First-principles data

Q: What does HSE give for substitutional P on the O site (6-fold site) in 12R-Mn3CeBa4O12 (1 in 36) (remark: not the ground state)?
A: The computed maximum bandgap in the neighbourhood of the Fermi energy is 1.807 eV, the computed highest occupied to lowest unoccupied eigenvalue gap is 1.807 eV, the total magnetic moment per cell is 28 μ_B and the largest atomic spin magnetic moment is 2.994 μ_B.